{"compound": "TiBiSb", "space_group": "No. 46", "method": "r²SCAN", "real part of the dielectric function at 633 nm": 9.9, "imaginary part of the relative permittivity at 633 nm": 30}
{"compound": "Ni₃Al₂", "space_group": "No. 123", "method": "r²SCAN", "real part of the dielectric function at 633 nm": -3.9, "imaginary part of the relative permittivity at 633 nm": 12}
{"compound": "LaMg4Co", "space_group": "Pmma", "method": "r²SCAN", "real part of the dielectric function at 633 nm": -7.3, "imaginary part of the relative permittivity at 633 nm": 21}
{"compound": "Ta₅Ni", "space_group": "No. 12", "method": "r²SCAN", "real part of the dielectric function at 633 nm": -8.9, "imaginary part of the relative permittivity at 633 nm": 28}
{"compound": "BaPd₁₂Si₆", "space_group": "No. 166", "method": "r²SCAN", "real part of the dielectric function at 633 nm": 1.4, "imaginary part of the relative permittivity at 633 nm": 15}
{"compound": "Zr₅Co₂", "space_group": "No. 15", "method": "r²SCAN", "real part of the dielectric function at 633 nm": 1.0, "imaginary part of the relative permittivity at 633 nm": 26}
{"compound": "La₂Rh₆SnB", "space_group": "No. 166", "method": "r²SCAN", "real part of the dielectric function at 633 nm": -8.4, "imaginary part of the relative permittivity at 633 nm": 22}
{"compound": "NbFeB₄", "space_group": "No. 191", "method": "r²SCAN", "real part of the dielectric function at 633 nm": 4.1, "imaginary part of the relative permittivity at 633 nm": 29}
{"compound": "YAgAuSi₂", "space_group": "No. 119", "method": "r²SCAN", "real part of the dielectric function at 633 nm": 1.8, "imaginary part of the relative permittivity at 633 nm": 14}
{"compound": "Nb2Ru5ZnB2", "space_group": "P4/mbm", "method": "r²SCAN", "real part of the dielectric function at 633 nm": 10, "imaginary part of the relative permittivity at 633 nm": 29}
{"compound": "HfPt₂Au", "space_group": "No. 59", "method": "r²SCAN", "real part of the dielectric function at 633 nm": 6.1, "imaginary part of the relative permittivity at 633 nm": 21}
{"compound": "Nb₄NiSi", "space_group": "No. 97", "method": "r²SCAN", "real part of the dielectric function at 633 nm": 4.8, "imaginary part of the relative permittivity at 633 nm": 22}
{"compound": "Hf₄CuGe₄", "space_group": "No. 12", "method": "r²SCAN", "real part of the dielectric function at 633 nm": 5.1, "imaginary part of the relative permittivity at 633 nm": 19}
{"compound": "LaMg4Ag2", "space_group": "Cmmm", "method": "r²SCAN", "real part of the dielectric function at 633 nm": -15, "imaginary part of the relative permittivity at 633 nm": 13}
{"compound": "9R Na", "space_group": "R-3m", "method": "r²SCAN", "real part of the dielectric function at 633 nm": -8.6, "imaginary part of the relative permittivity at 633 nm": 0.60}
{"compound": "Mg₆In₁₂Sn", "space_group": "No. 166", "method": "r²SCAN", "real part of the dielectric function at 633 nm": -33, "imaginary part of the relative permittivity at 633 nm": 23}
{"compound": "Y₂Pd₄AlSi₃", "space_group": "No. 115", "method": "r²SCAN", "real part of the dielectric function at 633 nm": -4.1, "imaginary part of the relative permittivity at 633 nm": 9.5}
{"compound": "Y2IrCu", "space_group": "P21/m", "method": "r²SCAN", "real part of the dielectric function at 633 nm": 0.47, "imaginary part of the relative permittivity at 633 nm": 16}
{"compound": "ZrCr₂Al₄", "space_group": "No. 139", "method": "r²SCAN", "real part of the dielectric function at 633 nm": 5.9, "imaginary part of the relative permittivity at 633 nm": 23}
{"compound": "ErCuP₂", "space_group": "No. 62", "method": "r²SCAN", "real part of the dielectric function at 633 nm": 12, "imaginary part of the relative permittivity at 633 nm": 13}
{"compound": "Y₂Ni₃CuP₄", "space_group": "No. 115", "method": "r²SCAN", "real part of the dielectric function at 633 nm": 5.8, "imaginary part of the relative permittivity at 633 nm": 17}
{"compound": "AgIn", "space_group": "No. 12", "method": "r²SCAN", "real part of the dielectric function at 633 nm": -23, "imaginary part of the relative permittivity at 633 nm": 21}
{"compound": "BaGa2Al2", "space_group": "I4/mmm", "method": "r²SCAN", "real part of the dielectric function at 633 nm": -1.4, "imaginary part of the relative permittivity at 633 nm": 26}
{"compound": "LaYPd₄In₂", "space_group": "No. 187", "method": "r²SCAN", "real part of the dielectric function at 633 nm": -5.7, "imaginary part of the relative permittivity at 633 nm": 6.2}
{"compound": "Ca₂MgPt₄Zn₃", "space_group": "No. 115", "method": "r²SCAN", "real part of the dielectric function at 633 nm": -7.7, "imaginary part of the relative permittivity at 633 nm": 19}
{"compound": "La₂Mg₇", "space_group": "No. 166", "method": "r²SCAN", "real part of the dielectric function at 633 nm": -12, "imaginary part of the relative permittivity at 633 nm": 18}
{"compound": "Y3BiS2", "space_group": "P-3m1", "method": "r²SCAN", "real part of the dielectric function at 633 nm": -5.0, "imaginary part of the relative permittivity at 633 nm": 7.0}
{"compound": "Sc₂GeAs", "space_group": "No. 63", "method": "r²SCAN", "real part of the dielectric function at 633 nm": 10, "imaginary part of the relative permittivity at 633 nm": 12}
{"compound": "Y₄GaC₂S", "space_group": "No. 187", "method": "r²SCAN", "real part of the dielectric function at 633 nm": 4.2, "imaginary part of the relative permittivity at 633 nm": 11}
{"compound": "AgCo₂Se₄", "space_group": "No. 227", "method": "r²SCAN", "real part of the dielectric function at 633 nm": 5.9, "imaginary part of the relative permittivity at 633 nm": 16}
{"compound": "Mg₄NiRh₅", "space_group": "No. 123", "method": "r²SCAN", "real part of the dielectric function at 633 nm": -7.3, "imaginary part of the relative permittivity at 633 nm": 17}
{"compound": "Ti₄CuAu", "space_group": "No. 123", "method": "r²SCAN", "real part of the dielectric function at 633 nm": -1.4, "imaginary part of the relative permittivity at 633 nm": 29}